Simulation summary

compound & symmetry & theory & V/N [A^3/atom] \\
\hline
rhombohedral Tl3WO3F3 & #146 & DFT (r2SCAN) & 18.5 \\